Cl_O defect in melt-quenched amorphous InGaZnO4 (quench rate: 270 K/ps), O site with Ga–O = 1.84 Å, Zn–O = 2.05, 2.18 Å and In–O = 2.14 Å before defect formation; HSE06 (relaxed in HSE06) (remark: a learned potential made the glass; not checked against measurements; one site in one model; includes a lasting rearrangement of the glass); Fermi level, counted upwards from the conduction band minimum, at which the ion takes two electrons and parts into a neutral O vacancy and a distant ion (charge +1): 0.31 eV